First-principles data

VCr3 [Fm-3m] by AM05 (remark: doubtful) → enthalpy of mixing ΔH_mix with respect to pure Im-3m vanadium and Im-3m chromium -62.50 meV/atom